Li4CuNCl2 (space group Immm, No. 71), (100) surface plane, d_slab = 7.2 Å; r2SCAN+D3(BJ); calculated Eg^dir 0.690 eV
cesium metavanadate (CsVO3) (space group Pbcm, No. 57), (010) surface plane, d_slab = 12.1 Å; TASK; calculated Eg^dir 3.740 eV